Computed values

Crystal & Case & Theory & Remark & Result \\
\hline
V_O with added N near the a-HfO2/a-InGaZn4O7 interface & 1.0 Å into the amorphous HfO2 from interface 1 & hybrid DFT (HSE06) & one site in one model; the defect moves or rebonds away from this site; a lower structure may be missing; includes a wider rearrangement of the stack; not checked against measurements & reaction energy for defect passivation using N2 molecules as source or sink of atoms, Fermi level at the middle of the amorphous InGaZn4O7 band gap (exothermic negative) 1.95 eV; reaction energy of passivation by NH3 with release of 3/2 H2, Fermi level at midgap of amorphous InGaZn4O7 (negative = exothermic) 3.06 eV \\
V_S + N near the interface of amorphous SiO2 on single-layer MoS2 & 1.5 Å into the monolayer MoS2 from interface 1 & r2SCAN+rVV10 & one site in one model; not checked against measurements & passivation reaction energy (negative = exothermic) with N2 molecules as the reservoir, E_F at mid-gap of monolayer MoS2 -1.31 eV; passivation reaction energy (negative if exothermic) from NH3, releasing 3/2 H2 (Fermi level at mid-gap of monolayer MoS2) -0.32 eV \\
O-vacancy–N complex near the interface of non-crystalline Al2O3 on SnO(001) & 2.7 Å into the SnO from interface 1 & HISS & one site in one model; includes a wider rearrangement of the stack; a lower state of another sort isn't counted; not checked against measurements & passivation energy referenced to molecular N2 (negative = exothermic, E_F at mid-gap of SnO) 1.20 eV; passivation energy E_pass (NH3 in, 3/2 H2 out, negative = exothermic) at midgap Fermi level of SnO 2.43 eV \\
V_O with added N near the a-Al2O3/a-InGaZn4O7 interface & 2.2 Å into the amorphous InGaZn4O7 from interface 1 & hybrid DFT (HSE06) & one site in one model; a lower structure may be missing; the defect moves or rebonds away from this site; includes a wider rearrangement of the stack; not checked against measurements & reaction energy for defect passivation using N2 molecules as source or sink of atoms, Fermi level at the middle of the amorphous InGaZn4O7 band gap (exothermic negative) 1.37 eV; reaction energy of passivation by NH3 with release of 3/2 H2, Fermi level at midgap of amorphous InGaZn4O7 (negative = exothermic) 2.48 eV \\